| formula | symmetry | functional | result | observed |
|---|---|---|---|---|
| BiGeSe2I | P63mc | r²SCAN+D4 | density 6.31 g cm⁻³; decomposition energy (negative if stable) 55 meV/atom | - |
| Mg₂As₂O₇ | No. 14 | LDA | density 4.27 g cm⁻³ | Mg2As2O7 (thortveitite type, C2/m): density = 3.982 g/cm³ (directly measured density) |
| InPt₂NiTe₂ | No. 194 | r²SCAN | density 11.32 g cm⁻³; decomposition energy (negative if stable) 74 meV/atom; E_coh 4.17 eV atom⁻¹; D(EF) 0.58 per eV per atom | - |
| Zr₃SiN | No. 63 | r²SCAN | density 6.31 g cm⁻³; decomposition energy (negative if stable) -25 meV/atom; E_coh 6.61 eV atom⁻¹; D(EF) 0.43 per eV per atom | - |
| Be₃ZnSe₄ | No. 31 | r²SCAN | density 4.59 g cm⁻³; decomposition energy (negative if stable) 16 meV/atom; E_coh 3.77 eV atom⁻¹ | - |
| SnBe₁₁Se₁₂ | No. 162 | HSE06 | density 5.01 g cm⁻³; decomposition energy (negative if stable) 589 meV/atom | - |
| SnCr₃N | No. 115 | r²SCAN | density 6.92 g cm⁻³; decomposition energy (negative if stable) 103 meV/atom; E_coh 3.94 eV atom⁻¹; D(EF) 0.55 per eV per atom | - |
| Ni8CdZn2Si13 | F-43m | r²SCAN | density 5.55 g cm⁻³; E_coh 4.54 eV atom⁻¹; D(EF) 0.23 per eV per atom | - |
| Ru₈HfSi₇ | No. 166 | r²SCAN | density 9.52 g cm⁻³; decomposition energy (negative if stable) 28 meV/atom; E_coh 6.27 eV atom⁻¹; D(EF) 0.17 per eV per atom | - |
| C15 Os₂La | No. 227 | r²SCAN+rVV10 | density 15.14 g cm⁻³; E_coh 7.15 eV atom⁻¹; D(EF) 1.058 per eV per atom | - |
| Mg₃SeS₂ | No. 71 | r²SCAN+rVV10 | density 3.25 g cm⁻³; decomposition energy (negative if stable) 11 meV/atom; E_coh 4.00 eV atom⁻¹ | - |
| Nd₂O₂S | No. 164 | r²SCAN | density 6.27 g cm⁻³; decomposition energy (negative if stable) -128 meV/atom | density = 6.22 g/cm³ |
| La₃GeTe₂ | No. 70 | r²SCAN+rVV10 | density 6.27 g cm⁻³; decomposition energy (negative if stable) -21 meV/atom; E_coh 5.28 eV atom⁻¹; D(EF) 0.37 per eV per atom | - |
| Mg₂CaLi₂GeTe₂ | No. 166 | r²SCAN+rVV10 | density 3.65 g cm⁻³; decomposition energy (negative if stable) 40 meV/atom; E_coh 3.28 eV atom⁻¹ | - |
| Al₂GaScO₆ | No. 33 | r²SCAN | density 4.37 g cm⁻³; decomposition energy (negative if stable) 35 meV/atom; E_coh 6.22 eV atom⁻¹ | - |
| CdLaPSe | No. 156 | r²SCAN+rVV10 | density 5.43 g cm⁻³; decomposition energy (negative if stable) 57 meV/atom; E_coh 4.26 eV atom⁻¹ | - |